According to DFT (r2SCAN), the In$_{3}$Ti$_{9}$O$_{2}$ (001) surface (C2/m) (remark: on the Ti3In side of (001), next to In and Ti) has a r2SCAN final-state (FS) energy of N$_{2}$ split into neighbouring adsorbates of -4.96 eV. At the DFT (r2SCAN) level, the C15 Ir$_{2}$Y (311) surface (remark: on (311), next to Ir and Y) shows a r2SCAN final-state (FS) energy of N$_{2}$ split into neighbouring adsorbates of -2.57 eV. At the DFT (r2SCAN) level, the Fe$_{3}$Mn$_{3}$Ge$_{2}$ (10-10) surface (P-6m2) (remark: on the MnGe side of (10−10), next to Fe and Mn) shows a r2SCAN final-state (FS) energy of N$_{2}$ split into neighbouring adsorbates of -1.83 eV. At the DFT (r2SCAN) level, the AlCo$_{2}$Gd$_{2}$C (011) surface (Immm) (remark: on (011), next to Co and Gd) shows a r2SCAN final-state (FS) energy of N$_{2}$ split into neighbouring adsorbates of -2.92 eV.